First-principles data

diamond cubic elemental silicon [#227], selenium-oxygen pair (Se_Si–O_i), charge +2, atom: Si with 1 O at 1.60 Å, 2 Si at 2.32 Å and 1 Se at 2.48 Å, 1.6 Å from the defect; r²SCAN ΔSCF (remark: such values missed their lab check; one k-point can split like atoms by about 0.3 eV; the frozen core may make Si's shifts 10 to 20% too large); initial-state part of the Si 2p shift (relative to the perfect crystal) 1.81 eV